Calculated properties

r2SCAN gives the (11-20) surface of Cs3(B12H12)Br (R-3m) (ending in half a plane of Cs over 2 H) a γ_surf of 0.2 J m⁻².
r2SCAN gives the (011) face of Ba2Ru7O18 (barium ruthenium oxide) (P-1, no. 2) (terminated by O (out of 3 O) over O, Ru, 2 O (out of 3 O) and Ru) a γ_surf of 1.0 J m⁻².
r2SCAN with HSE06 band edges gives the P_In defect in CuPt-type In0.5Ga0.5P (remark: further charges may be stable) a trap level E_t − E_v (2+/1+) of 0.61 eV, a trap depth E_c − E_t (2+/1+) of 0.87 eV, a trap level E_t − E_v (1+/0) of 0.98 eV and a donor ionization energy (1+/0) of 0.50 eV.
r2SCAN predicts that the (010) surface of Ag2CdSiSe2S2 (Fmm2) (ending in half a plane of Ag over Se) has a mean in-plane tensile surface stress of 0.5 N/m.
r2SCAN with HSE06 band edges predicts that interstitial O in Ba(NO3)Cl (Pnma) (remark: further charges may be stable) has a number of unpaired electrons per defect of charge +2 of 0.00, a number of unpaired electrons per defect of charge +1 of 1, a number of unpaired electrons per defect of charge 0 of 0.00 and a number of unpaired electrons per defect of charge -2 of 0.00.
HSE06 predicts that the (001) face of CaSn2O4 (calcium tin oxide) (Imma, no. 74) (terminated by Sn over 2 O, from the bulk band edges) has an IP of 3.9 eV.
HSE06 predicts that the Hf_Si–Cu_i complex in alpha-quartz SiO2 has a trap level E_t − E_v (2+/1+) of 1.42 eV and a trap depth E_c − E_t (2+/1+) of 6.37 eV.
r2SCAN with HSE06 band edges gives the Va_S defect in ordered Cd0.5Zn0.5S (Pmc21, no. 26) (2a site at (0, 0.18, 0.39)) (remark: further charges may be stable) a trap level E_t − E_v (2+/0) of 1.26 eV and a trap depth E_c − E_t (2+/0) of 1.36 eV.
HSE06 gives Al on Hf's site next to W on Hf's site in HfZrO4 (Pc) (an ordered alloy) (remark: some electrons of Al_Hf–W_Hf(-4) may be the host's own; Al_Hf–W_Hf(-4) may not be converged) a metastable trap level E_t − E_v (3-/4-) of 5.15 eV and a metastable trap depth E_c − E_t (3-/4-) of 0.44 eV.
r2SCAN gives the (001) face of CaRu2As2 (calcium ruthenium arsenide) (I4/mmm, no. 139) (terminated by Ca over As) a workfunction of 2.4 eV.
HSE06 predicts that the Va_C defect in C15H15NSe2 (P-1, no. 2) (crystallographic site 2i, (x, y, z) = (0.19, 0.49, 0.4)) has a trap level E_t − E_v (2+/0) of 0.46 eV and a trap depth E_c − E_t (2+/0) of 3.33 eV.
r2SCAN gives the (10-10) face of CaCu5-type SrCu5 (P6/mmm, no. 191) (terminated by Cu over 2 Cu) a workfunction of 4.4 eV.
r2SCAN predicts that a disordered solid solution of Ga0.875Fe0.125P (F-43m, no. 216) (remark: HSE06's gap comes out narrower than the semilocal one, so one of them is wrong) has an average Ga–P bond length of 2.36 Å and an average Fe–P bond length of 2.33 Å.
r2SCAN with HSE06 band edges gives the O_S defect in Nd2Ti2O5S2 (I4/mmm, no. 139) (remark: 4f levels left out) a trap level E_t − E_v (1+/0) of 0.01 eV and a donor ionization energy (1+/0) of 2.01 eV.
HSE06 gives the (010) face of AgMgGaSe3 (silver magnesium gallium selenide) (Cm, no. 8) (terminated by AgMgGaSe3 over AgMgGaSe3, from the bulk band edges) an electron affinity χ of 4.4 eV.
r2SCAN predicts that the (210) surface of TiPtSi (Pnma) (ending in Si over Ti) has a mean in-plane tensile surface stress of 2.7 N/m.
DD-RSH-CAM gives W on Ta's site in Li2TaNbO6 (R3) a trap level E_t − E_v (1+/0) of 4.61 eV and a donor ionization energy (1+/0) of 1.70 eV.
r2SCAN+rVV10 with HSE06 band edges predicts that the Ge_Sn defect in SnGeS3 (P21/c, no. 14) (at the allowed chemical potentials that minimize its formation energy) has a defect formation enthalpy with the Fermi energy at midgap of 0.20 eV.
r2SCAN with HSE06 band edges gives the F_O defect in BaMo4O8(PO4)2 (I-42m, no. 121) (Wyckoff 8i, x = 0.14, y = 0.14, z = 0.22, growth conditions giving the defect its lowest formation energy) (remark: further charges may be stable) a formation energy at the VBM for charge state +1 of -0.28 eV and a formation energy at the VBM for charge state 0 of 0.97 eV.
r2SCAN+rVV10 with HSE06 band edges predicts that the Cs_Tm defect in CsTmZnTe3 (cesium thulium zinc telluride) (Cmcm, no. 63) (at the allowed chemical potentials that minimize its formation energy) (remark: further charges may be stable) has a formation energy at the VBM for charge state -1 of 2.79 eV and a formation energy at the VBM for charge state -2 of 3.57 eV.
PBE0 predicts that the Al_Sn–Zn_Sn complex in rutile SnO2 has a pairing energy (Al_Sn¹⁻ + Zn_Sn¹⁻ ⇌ (Al_Sn-Zn_Sn)²⁻, energy released on pairing) of 0.23 eV and a pairing energy (Al_Sn¹⁻ + Zn_Sn²⁻ ⇌ (Al_Sn-Zn_Sn)³⁻, energy released on pairing) of -0.71 eV.
PBE0 predicts that the Ba_Hf–Lu_Hf complex in monoclinic HfO2 (P21/c, no. 14) (remark: the host may rearrange around Ba_Hf–Lu_Hf(-1); the host may rearrange around Ba_Hf(0)) has a pairing energy (Ba_Hf⁰ + Lu_Hf¹⁻ ⇌ (Ba_Hf-Lu_Hf)¹⁻, energy released on pairing) of 0.31 eV.
r2SCAN predicts that the (100) face of intermetallic TiWCu (P4/nmm, no. 129) (terminated by a half-occupied layer of TiWCu over TiWCu) has a workfunction of 3.9 eV.
HSE06 gives the Mg_Y defect in YSbSe3 (P21/m, no. 11) an acceptor ionization energy (0/1-) of 0.04 eV and a trap depth E_c − E_t (0/1-) of 1.30 eV.
r2SCAN gives the neutral Va_Nb defect in Mg3Nb6O11 (magnesium niobium oxide) (P-3m1, no. 164) (Nb-rich) an energy of formation of 3.7 eV.
r2SCAN predicts that the (100) face of cubic SrZrO3 (Pm-3m, no. 221) (terminated by ZrO2 over SrO and, on the other side, terminated by SrO over ZrO2) has an average surface energy of 1.17 J m⁻², a height of occupied surface states above the valence-band maximum (VBM) of 0.25 eV and a mean tensile surface stress τ (in-plane average) of 1.3 N/m.
HSE06 predicts that the (103) face of ordered BeSe0.5S0.5 (I-42d, no. 122) (terminated by a half-occupied layer of Be over Se, from the bulk band edges) has an IP of 6.8 eV.
r2SCAN with HSE06 band edges predicts that the Ti_Ta defect in double perovskite Ba2ScTaO6 has a FWHM at room temperature of the luminescence from electron capture by a centre of charge 0 of 0.59 eV.
r2SCAN with HSE06 band edges gives interstitial O in Mg2V2O7 (P-1) (in the growth that favours it most) a formation energy at the VBM for charge state +2 of -0.11 eV, a formation energy at the VBM for charge state +1 of 0.94 eV, a formation energy at the VBM for charge state 0 of 2.48 eV, a formation energy at the VBM for charge state -1 of 5.38 eV and a formation energy at the VBM for charge state -2 of 8.07 eV.
r2SCAN gives the (100) face of tetragonal tungsten bronze Ba3Nb5O15 (terminated by O (out of NbO2) over NbO) an outward relaxation of surface O atoms relative to the slab center of -0.13 Å.
r2SCAN gives the neutral Va_Pt defect in beta-Pt2Si (3f site (0.38, 0, 0), under Pt-rich conditions) (remark: Another defect let the crystal relax to a form that is 15 meV per atom lower, so the crystal is unstable at 0 K, and these numbers are for the undistorted form) a ΔE_f without atomic relaxation of 0.91 eV and a variation of the total magnetic moment of 0.0 Bohr magnetons.
r2SCAN gives the Ga_Zn–Ga_Zn complex in InGaZnO4 (indium gallium zinc oxide) (P2/m, no. 10) (modeled as an ordered alloy) a pairing energy (Ga_Zn¹⁺ + Ga_Zn¹⁺ ⇌ (Ga_Zn-Ga_Zn)²⁺, energy released on pairing) of -0.40 eV.